A Mg atom occupying a Si lattice site (Mg_Si) in FeB-type TiSi (doped with 6.25% magnesium) was studied in DFT (r2SCAN), where its density of states within about 0.4 eV of the Fermi level equals 0.446 states/eV per atom. Rh substituting for Co (next to 6 Co, 3 Ni and 3 Pd) in Co2Pd2Ni3 in R3m (25% Rh) was studied in BEEF-vdW (remark: doubtful), where its density of states within about 0.4 eV of the Fermi level equals 1.399 states/eV per atom. Within hybrid DFT (HSE06), Zn substituting for Co (site 1 of 7) in FeCo7Pd4 in P3m1 (14.3% Zn) is found to have a density of states within about 0.4 eV of the Fermi level of 0.348 states/eV per atom, a spin polarisation near the Fermi level of -33.17 %, a net spin moment of the cell of 16.38 μB and a largest spin moment on one atom of 3.300 μB. A neutral Zr-on-In antisite defect (Zr_In) in In2Ni3PdZr2 in P-4m2 (32-atom simulation cell) was studied in DFT (r2SCAN), where its density of states within about 0.4 eV of the Fermi level equals 0.645 states/eV per atom. Within DFT (r2SCAN), a neutral Si-on-Ni antisite defect (Si_Ni) in Ni2SrSi2 in I4/mmm (25-atom simulation cell) is found to have a density of states within about 0.4 eV of the Fermi level of 0.491 states/eV per atom. CoPd7 in Fm-3m was studied in BEEF-vdW, where its density of states within about 0.4 eV of the Fermi level equals 1.397 states/eV per atom, its spin polarisation near the Fermi level equals -42.25 % and its largest spin moment on one atom equals 2.156 μB. An Ag atom occupying a Pd lattice site (Ag_Pd) in Pd2BaP in I41/amd (substitution level 1/16) was studied in DFT (r2SCAN), where its density of states within about 0.4 eV of the Fermi level equals 0.307 states/eV per atom. A Sc atom occupying an Y lattice site (Sc_Y) in Ga4CuPt3Y2 in C222 (substitution level 1/6) was studied in DFT (r2SCAN), where its density of states within about 0.4 eV of the Fermi level equals 0.500 states/eV per atom. A neutral Se vacancy in Y3SeS2 in P-3m1 (24-atom cell) was studied in DFT (PBEsol), where its density of states within about 0.4 eV of the Fermi level equals 0.483 states/eV per atom. Within GAM, Co5CaBaGe4 in Cm is found to have a density of states within about 0.4 eV of the Fermi level of 0.828 states/eV per atom, a spin polarisation near the Fermi level of -31.18 % and a largest spin moment on one atom of 1.297 μB. Within hybrid DFT (HSE06), the neutral Ni vacancy (V_Ni) in AlNiPdTi in F-43m (32-atom simulation cell) is found to have a density of states within about 0.4 eV of the Fermi level of 0.558 states/eV per atom. A neutral Cr vacancy in Ta4WCr in P4/mmm (24-atom cell) was studied in r2SCAN+rVV10, where its density of states within about 0.4 eV of the Fermi level equals 0.962 states/eV per atom. Within optB88-vdW, W9V2Nb in Immm is found to have a density of states within about 0.4 eV of the Fermi level of 0.464 states/eV per atom. Within vdW-DF-cx, Al substituting for In in CsCl-type RhIn in Pm-3m (1 in 16) is found to have a density of states within about 0.4 eV of the Fermi level of 0.512 states/eV per atom. Within hybrid DFT (HSE06), a Sr atom occupying a La lattice site (Sr_La) (site 1 of 2) in AlLaGe in P63/mmc (substitution level 1/12) is found to have a density of states within about 0.4 eV of the Fermi level of 0.246 states/eV per atom. L12 TiPt3 in Pm-3m was studied in r2SCAN+SOC, where its density of states within about 0.4 eV of the Fermi level equals 0.655 states/eV per atom. Ir4YSr in F-43m was studied in vdW-DF3-opt1, where its density of states within about 0.4 eV of the Fermi level equals 0.777 states/eV per atom. A neutral Sn-on-Ni antisite (next to 6 Sn and 3 Y) in YNiSn in P31m (27-atom cell) was studied in DFT (PBEsol), where its density of states within about 0.4 eV of the Fermi level equals 0.413 states/eV per atom. A neutral Sb-on-Ni antisite defect (Sb_Ni) in NiCaSb2 in P4/nmm (32-atom simulation cell) was studied in HSE03, where its density of states within about 0.4 eV of the Fermi level equals 0.401 states/eV per atom. Within DFT (r2SCAN), Mn substituting for Mo (next to 8 Mo) in NbMo3 in Fm-3m (16.7% Mn) (remark: doubtful: the average over energy may be far from the value at the Fermi level itself, and can even change the other way) is found to have a density of states within about 0.4 eV of the Fermi level of 0.602 states/eV per atom. Within DFT (PBEsol), a Sb atom occupying a P lattice site (Sb_P) in Ti4CP2N in P-3m1 (substitution level 1/8) is found to have a density of states within about 0.4 eV of the Fermi level of 0.443 states/eV per atom. Within DFT (PBEsol), the neutral Rh vacancy (V_Rh) (6-fold site) in Rh7Lu4Ge6 in Im-3m (34-atom simulation cell) is found to have a density of states within about 0.4 eV of the Fermi level of 0.484 states/eV per atom. A neutral P-on-C antisite defect (P_C) (site 2 of 2) in Ti5C3P2 in R-3m (40-atom simulation cell) was studied in HSE12, where its density of states within about 0.4 eV of the Fermi level equals 0.281 states/eV per atom. Within optB86b-vdW, a neutral Sn-on-Cu antisite in AuCuIn2Sn4 in P3m1 (32-atom cell) is found to have a density of states within about 0.4 eV of the Fermi level of 0.422 states/eV per atom.